Simulation summary

crystal & space group & system & theory & remark & energy of substitution [eV] \\
\hline
In3GaSe4 & Pmm2 & Hg substituting for Ga, 1 in 4 & LDA & doubtful: it includes the strain energy of another functional's geometry & 1.0 \\
C15 NbCr2 & - & substitutional Mg on the Nb site, 1 out of 8 & MS1 & - & 0.7 \\
chalcopyrite ZnSnP2 & I-42d & substitutional Si on the Sn site, 1 out of 8 & PBEsol & - & -0.3 \\
RuNi4Si10 & C2/m & substitutional Co on the Ni site (site 2 of 2), 1 out of 12 & SevenNet-0 (machine-learned potential) & doubtful: the cells may differ in a second way, such as a distortion that only some of them made, so their differences needn't come from the stated change & -1.0 \\
Hf3Ta4NbC8 & P2/m & Bi substituting for Ta (site 1 of 3), 1 in 8 & r²SCAN & - & 7.9 \\
Tl2ZrBr6 & C2/m & substitutional Cd on the Tl site, 1 out of 8 & r2SCAN+rVV10 & doubtful: it includes the strain energy of another functional's geometry & 1.7 \\
ZrNi2Al5 & C2/m & substitutional Hf on the Zr site, 1 out of 4 & HSE06 & doubtful: it includes the strain energy of another functional's geometry & 0.4 \\
In2Al5P2As5 & Cm & substitutional Pb on the In site (next to 4 As), 1 out of 6 & SevenNet-0 (machine-learned potential) & - & 1.0 \\